crystal & space group & method & stiffness coefficient c$_{11}$ [GPa] & stiffness coefficient c$_{12}$ [GPa] & stiffness coefficient c$_{44}$ [GPa] \\
\hline
rock-salt CsBr & Fm-3m & r2SCAN+rVV10 & 35.3 & 3.2 & 2.2 \\